{"formula": "O_N in the TiN(111)/m-HfO2(001)/TiN(111) stack", "case": "electrode side of interface 1, 3.5 Å from the interface, 6 Ti neighbours, 6.3×10¹³ /cm²", "xc": "r2SCAN", "remark": "one site in one model", "O–Ti bond length, the shortest bond of the O atom [Å]": 2.18, "Bader charge of the O atom [e]": -1.45}